According to r²SCAN with HSE06 band edges, Zr2Pd on AlGaN2(0001) (remark: this method failed its lab check) has a Schottky barrier to the conduction band of 1.31 eV and a Schottky barrier to the valence band of 2.87 eV. At the r²SCAN with HSE06 band edges level, scandium arsenide on F-terminated diamond(111) (remark: this method failed its lab check) shows a Schottky barrier to the conduction band of 0.61 eV and a Schottky barrier to the valence band of 4.68 eV. At the r²SCAN with HSE06 band edges level, IrSi on GaN(10-10) (remark: this method failed its lab check) shows a Schottky barrier to the conduction band of 0.92 eV and a Schottky barrier to the valence band of 2.23 eV. At the r²SCAN with hybrid band edges level, amorphous Hf2Y2O7 on Si (remark: a learned potential made the glass; this method failed its lab check) shows an electron barrier height of 1.878 eV and a hole barrier height of 3.19 eV.